DFT results

| crystal | symmetry | case | method | remark | result | observed |
|---|---|---|---|---|---|---|
| Sc₆GaTe₂ | P6̄2m | - | PBEsol | - | elastic stiffness coefficient c33 111.2 GPa; elastic stiffness coefficient c44 58.16 GPa; Voigt-Reuss-Hill Poisson ratio ν_VRH 0.248; longitudinal sound speed in the polycrystalline material 5.240 km/s; aggregate shear-wave velocity V_S 3.031 km/s; Debye temperature (elastic) 359.1 K | - |
| ordered In₀.₅Al₀.₅N | R3̄m | on the lattice of ScAlN2 | PBEsol | - | elastic stiffness coefficient c33 554.6 GPa; elastic stiffness coefficient c44 166.3 GPa; Voigt-Reuss-Hill Poisson ratio ν_VRH 0.254; longitudinal sound speed in the polycrystalline material 8.381 km/s; aggregate shear-wave velocity V_S 4.813 km/s; Debye temperature (elastic) 744.8 K | - |
| CdZnGe₂O₆ | R3 | - | PBEsol | - | elastic stiffness coefficient c33 201.6 GPa; elastic stiffness coefficient c44 25.39 GPa; Voigt-Reuss-Hill Poisson ratio ν_VRH 0.351; longitudinal sound speed in the polycrystalline material 5.876 km/s; aggregate shear-wave velocity V_S 2.813 km/s; Debye temperature (elastic) 427.7 K | - |
| MgAlCH | P4/mmm | - | RPBE | - | elastic stiffness coefficient c33 235.3 GPa; elastic stiffness coefficient c44 72.75 GPa | - |
| beta-InSe | P63/mmc | - | PBE+D3(BJ) | - | elastic stiffness coefficient c33 36.38 GPa; elastic stiffness coefficient c44 8.25 GPa; Voigt-Reuss-Hill Poisson ratio ν_VRH 0.278 | - |
| TiSSe | P3̄m1 | - | rev-vdW-DF2 | - | elastic stiffness coefficient c33 44.99 GPa; elastic stiffness coefficient c44 17.07 GPa; Voigt-Reuss-Hill Poisson ratio ν_VRH 0.206 | - |
| ordered CdS₀.₅Se₀.₅ | P3m1 | on the lattice of Hg2SSe | PBE | - | elastic stiffness coefficient c33 73.24 GPa; elastic stiffness coefficient c44 14.12 GPa; Voigt-Reuss-Hill Poisson ratio ν_VRH 0.327; longitudinal sound speed in the polycrystalline material 3.631 km/s; aggregate shear-wave velocity V_S 1.842 km/s; Debye temperature (elastic) 200.2 K | - |
| ordered AlP₀.₅As₀.₅ | R3m | on the lattice of Ga2PAs | PBEsol | - | elastic stiffness coefficient c33 159.1 GPa; elastic stiffness coefficient c44 37.37 GPa; Voigt-Reuss-Hill Poisson ratio ν_VRH 0.284; longitudinal sound speed in the polycrystalline material 6.734 km/s; aggregate shear-wave velocity V_S 3.699 km/s; Debye temperature (elastic) 442.6 K | - |
| Al5GaSb6 | P31m | - | PBE | - | elastic stiffness coefficient c33 104.2 GPa; elastic stiffness coefficient c44 23.20 GPa; Voigt-Reuss-Hill Poisson ratio ν_VRH 0.255; H_V (empirical estimate) 4.303 GPa; longitudinal sound speed in the polycrystalline material 4.489 km/s; aggregate shear-wave velocity V_S 2.575 km/s | - |
| CaMn2PAs | P3m1 | - | PBE | - | elastic stiffness coefficient c33 118.9 GPa; elastic stiffness coefficient c44 47.01 GPa | - |
| wurtzite MgTe | P6₃mc | - | r2SCAN | - | elastic stiffness coefficient c33 62.49 GPa; elastic stiffness coefficient c44 11.70 GPa | - |
| ordered Si₁.₅Ge₀.₅C | P3m1 | - | GFN1-xTB (tight binding) | doubtful: it relaxed to a cell whose proportions differ from the given one's by over 8% | elastic stiffness coefficient c33 315.3 GPa; elastic stiffness coefficient c44 63.65 GPa | - |
| Na₂S | P6₃/mmc | - | PBE+D4 | - | elastic stiffness coefficient c33 33.46 GPa; elastic stiffness coefficient c44 19.60 GPa | - |
| ScInAlN₃ | P3m1 | - | LDA | - | elastic stiffness coefficient c33 459.1 GPa; elastic stiffness coefficient c44 119.2 GPa; Voigt-Reuss-Hill Poisson ratio ν_VRH 0.252; longitudinal sound speed in the polycrystalline material 8.197 km/s; aggregate shear-wave velocity V_S 4.721 km/s; Debye temperature (elastic) 713.4 K | - |
| Zn2SeTe | P3m1 | - | LDA | - | elastic stiffness coefficient c33 122.0 GPa; elastic stiffness coefficient c44 22.12 GPa; Voigt-Reuss-Hill Poisson ratio ν_VRH 0.311; longitudinal sound speed in the polycrystalline material 4.134 km/s; aggregate shear-wave velocity V_S 2.167 km/s; Debye temperature (elastic) 249.3 K | - |
| BaCaSn2O6 | P4/mmm | - | PBE | - | elastic stiffness coefficient c33 267.4 GPa; elastic stiffness coefficient c44 69.47 GPa; Voigt-Reuss-Hill Poisson ratio ν_VRH 0.258; longitudinal sound speed in the polycrystalline material 6.407 km/s; aggregate shear-wave velocity V_S 3.659 km/s; Debye temperature (elastic) 501.6 K | - |
| SiC | P6̄m2 | - | PBEsol | - | elastic stiffness coefficient c33 533.9 GPa; elastic stiffness coefficient c44 102.6 GPa; Voigt-Reuss-Hill Poisson ratio ν_VRH 0.188; longitudinal sound speed in the polycrystalline material 11.60 km/s; aggregate shear-wave velocity V_S 7.191 km/s; Debye temperature (elastic) 1064 K | SiC (phase not stated): Poisson's ratio 0.16 (ceramic, hot-pressed), longitudinal speed of sound 13.06 km/s (approximate), transverse speed of sound 7700 m/s, or 7.7 km/s (ceramic, hot-pressed), Debye temperature 1200 K (298 K) |
| Pb₃S₂Se | P3̄m1 | - | PBE | - | elastic stiffness coefficient c33 77.64 GPa; elastic stiffness coefficient c44 43.87 GPa; Voigt-Reuss-Hill Poisson ratio ν_VRH 0.260; longitudinal sound speed in the polycrystalline material 3.509 km/s; aggregate shear-wave velocity V_S 1.999 km/s; Debye temperature (elastic) 216.5 K | - |
| InBSb2 | P-4m2 | - | LDA | - | elastic stiffness coefficient c33 117.4 GPa; elastic stiffness coefficient c44 40.86 GPa; Voigt-Reuss-Hill Poisson ratio ν_VRH 0.291; H_V (empirical estimate) 4.827 GPa; longitudinal sound speed in the polycrystalline material 4.191 km/s; aggregate shear-wave velocity V_S 2.276 km/s | - |
| Sr₄Bi₂O | I4/mmm | - | PBE | - | elastic stiffness coefficient c33 65.48 GPa; elastic stiffness coefficient c44 21.14 GPa; Voigt-Reuss-Hill Poisson ratio ν_VRH 0.229; longitudinal sound speed in the polycrystalline material 3.522 km/s; aggregate shear-wave velocity V_S 2.088 km/s; Debye temperature (elastic) 216.2 K | - |
| CaPd₅ | P6/mmm | on the lattice of CaCu5 | PBE | - | elastic stiffness coefficient c33 553.1 GPa; elastic stiffness coefficient c44 117.2 GPa; Voigt-Reuss-Hill Poisson ratio ν_VRH 0.342; longitudinal sound speed in the polycrystalline material 6.236 km/s; aggregate shear-wave velocity V_S 3.060 km/s; Debye temperature (elastic) 411.8 K | - |
| NaNbSe₂ | P6₃/mmc | - | PBE | - | elastic stiffness coefficient c33 100.2 GPa; elastic stiffness coefficient c44 32.32 GPa | - |
| TlBiS₂ | P6₃/mmc | on the lattice of TlInS2 | PBEsol | - | elastic stiffness coefficient c33 110.5 GPa; elastic stiffness coefficient c44 43.41 GPa; Voigt-Reuss-Hill Poisson ratio ν_VRH 0.341; longitudinal sound speed in the polycrystalline material 3.519 km/s; aggregate shear-wave velocity V_S 1.728 km/s; Debye temperature (elastic) 202.2 K | - |
| t-ZrO₂ | - | - | PBEsol | - | elastic stiffness coefficient c33 311.6 GPa; elastic stiffness coefficient c44 34.25 GPa | - |
| Ni₂Zn₂SbAs | P4mm | - | PBEsol | - | elastic stiffness coefficient c33 214.5 GPa; elastic stiffness coefficient c44 57.44 GPa | - |
| KPd₂As₂ | P4/mmm | - | PBE | - | elastic stiffness coefficient c33 43.76 GPa; elastic stiffness coefficient c44 31.86 GPa; Voigt-Reuss-Hill Poisson ratio ν_VRH 0.292; longitudinal sound speed in the polycrystalline material 3.261 km/s; aggregate shear-wave velocity V_S 1.766 km/s; Debye temperature (elastic) 212.5 K | - |
| ordered Hf₀.₅Zr₀.₅C | P4/mmm | - | r2SCAN | - | elastic stiffness coefficient c33 502.4 GPa; elastic stiffness coefficient c44 177.1 GPa; Voigt-Reuss-Hill Poisson ratio ν_VRH 0.196; longitudinal sound speed in the polycrystalline material 7.133 km/s; aggregate shear-wave velocity V_S 4.385 km/s; Debye temperature (elastic) 616.6 K | - |
| PbSi3C4 | P3m1 | - | PBE | - | elastic stiffness coefficient c33 428.6 GPa; elastic stiffness coefficient c44 97.32 GPa | - |
| Be3CdO4 | I-42m | - | PBE | - | elastic stiffness coefficient c33 201.4 GPa; elastic stiffness coefficient c44 101.5 GPa; Voigt-Reuss-Hill Poisson ratio ν_VRH 0.295; longitudinal sound speed in the polycrystalline material 7.604 km/s; aggregate shear-wave velocity V_S 4.100 km/s; Debye temperature (elastic) 656.2 K | - |
| Ga₂AlAsSb₂ | P3m1 | - | PBEsol | - | elastic stiffness coefficient c33 114.9 GPa; elastic stiffness coefficient c44 29.56 GPa | - |
| ZnI₂ | P4₂/nmc | - | r2SCAN+D3(BJ) | - | elastic stiffness coefficient c33 17.08 GPa; elastic stiffness coefficient c44 8.07 GPa; Voigt-Reuss-Hill Poisson ratio ν_VRH 0.267 | - |
| SiSn | P-6m2 | - | r2SCAN | - | elastic stiffness coefficient c33 149.0 GPa; elastic stiffness coefficient c44 31.67 GPa; Voigt-Reuss-Hill Poisson ratio ν_VRH 0.230; H_V (empirical estimate) 6.302 GPa; longitudinal sound speed in the polycrystalline material 5.146 km/s; aggregate shear-wave velocity V_S 3.047 km/s | - |